Computed values

We ran PBEsol on tetragonal LuTe₂ in P4/nmm and found that its unit cell dimension a is 4.349 Å and its unit-cell edge length c is 8.585 Å. In the lab, LuTe2 (P4/nmm) shows a = 4.222, c = 8.807 Å (Cu2Sb type).
When a neutral O interstitial in HfZrTiGeO8 in I-4 (24-atom cell, from the pure elements) is calculated with MACE-MPA-0 (machine-learned potential), the ΔEf is 2.1 eV.